Computed values

MS-B86bl predicts that Y₂ZrN₃ [P3̄m1, trigonal] has an atomic volume of 13.7 Å³ per atom.